We ran r²SCAN on triclinic CrWO4 (chromium tungsten oxide) [P-1] and found that its largest spin moment on one atom is 2.823 μB. We ran HSE12s on monoclinic Co3IrGe4 (cobalt iridium germanide) [C2/m] and found that its volume is 13.6 Å³ per atom. When trigonal HfV3Mg2C2 (hafnium vanadium magnesium carbide) [P3m1] (at the lattice parameters of HfV3Pb2C2) is calculated with LDA, the density of states within about 0.2 eV of the Fermi level is 0.738 states/eV per atom. When TiAl3 (DO22, I4/mmm) is measured, the formation enthalpy is -146.4 kJ/mol, or -0.3793 eV/atom (298 K). We ran optB88-vdW on L12 TiAl3 [Pm-3m] and found that its formation energy is -0.37 eV per atom.